We ran PBEsol (partly with r2SCAN force constants) + T-matrix and Boltzmann transport on a vanadium dopant on a Si site in 4H-SiC [P6₃mc] (4H polytype, quasicubic silicon site, +1 charge state, defect density 1 × 10²⁰ cm⁻³, without phonon-electron scattering, orientational average) (remark: the same calculation in r2SCAN missed its lab check on dopants that give free carriers; the defect's scattering is probably a little low; from a small supercell, whose images affect the defect strongly) and found that its loss of lattice thermal conductivity (LTC) at room temperature is 45 % and its excess thermal resistivity at room temperature is 1.9 m K/kW.